Simulation summary

HSE06 ΔSCF on r2SCAN geometries predicts that a Zn atom (with a share of the trapped electrons; neighbours O at 1.93, 1.95 and 2.01 Å; nearest metal Zn at 2.62 Å; 4.1 Å from the defect) at interstitial H (charge -1; as a hydroxyl; nearest metals Zn at 2.5 Å, Ga at 2.6 Å, Zn at 2.6 Å, Ga at 2.8 Å and In at 2.8 Å) in InGaZnO4 (amorphous, quench rate = 270 K/ps) (remark: not checked against measurements; a learned potential made the glass; it may ionize in a larger cell; metals trap two of the electrons, and in HSE06 such forms are almost never as stable as charge +1; without the cell's charged background, about 0.2 eV higher per unit of positive charge) has a XPS chemical shift ΔEb of the Zn 2p level relative to its mean in the defect-free film of -0.48 eV.